First-principles data

When a free-standing (-111) film of 6 cation layers cut from monoclinic (P21/c) Hf0.5Zr0.5O2 (Hf and Zr in alternate planes, bare, doped with 1 Ta for Hf and 1 N for O per 44 Å² cell, dopants in the outermost cation layer) is calculated with LDA on r2SCAN+rVV10 geometries (remark: the same calculation in r2SCAN+rVV10 missed its lab check), the E_seg relative to the middle of the film (negative means favorable) is -0.431 eV per Ta.